Zr2Al in I4/mcm, on the lattice of Zr2Fe | DFT-PBEsol | theoretical E$_{g}$ 0.00 eV; vs lab value: unstrained Zr2Al (phase not stated): band gap 0 eV (metallic, no gap)
Al$_{5}$GaIn$_{2}$N$_{8}$ in No. 156 | DFT-PBE | CBM effective mass 0.23 m_e
NbTaO$_{5}$ in No. 6, uniaxial strain ε = -1.5% along [100] | DFT-PBE (remark: doubtful) | hole effective mass (harmonic mean over directions) 2.208 m_e
NbSiCSn in No. 156 | rVV10 | atomic volume 17.2 Å^3/atom
InPd$_{2}$Ni in No. 216, at p = 6 GPa | LAK | DOS near E$_{F}$ (about ±0.2 eV) 0.437 states/eV per atom | average electron speed at the Fermi level 5.855 10⁵ m/s
Si$_{2}$CGe in No. 8, -1.5% biaxial strain parallel to (001), zero out-of-plane strain | rVV10 | ⟨d$_{NN}$⟩ 1.967 angstrom | min. Si–1NN distance 1.778 angstrom | maximum distance from Si to its first-shell neighbors 2.518 angstrom
NbZrBa$_{2}$O$_{6}$ in No. 123 | DFT-r2SCAN | mass density 6.431 g/cc | ⟨d$_{NN}$⟩ 2.227 angstrom | lattice parameter along the a axis 5.872 angstrom | cell length c 4.155 angstrom | ⟨d$_{NN}$⟩ (Ba site, 12-fold coordination) 2.937 angstrom
rhodplumsite (Pb$_{2}$Rh$_{3}$S$_{2}$), +2% biaxial strain parallel to (0001) | DFT-PBEsol | lattice parameter along the a axis 5.827 angstrom | cell length c 13.58 angstrom | mass density 9.820 g/cc | ⟨d$_{NN}$⟩ 2.469 angstrom | min. Rh–1NN distance 2.310 angstrom | maximum distance from Rh to its first-shell neighbors 2.310 angstrom; vs lab value: unstrained Pb2Rh3S2 (rhodplumsite, R-3m): a = 5.73 Å; unstrained Pb2Rh3S2 (rhodplumsite, R-3m): density 9.74 g/cm³